Calculated properties

[r2SCAN+D3(BJ)] trigonal Se, uniaxially strained by +2% along [11-20]: E_strain = 0.260 meV per atom, applied uniaxial stress (σ > 0 for tension) = 0.179 GPa
[MACE-MPA-0 (machine-learned potential)] SnGe2Se3 [C2/m], +2.25% biaxial strain in the (010) plane: V/N = 24.9 Å³/atom
[PET-MAD-S 1.6 (machine-learned potential)] GaAlNP [R3m], at 2.5 GPa: lowest q = 0 optical phonon frequency ν_opt (minus sign if imaginary) = 121.6 1/cm
[CHGNet 0.3.0 (machine-learned potential)] As2 Be2 Mg1 [P-3m1, trigonal]: V/N = 16.2 Å³/atom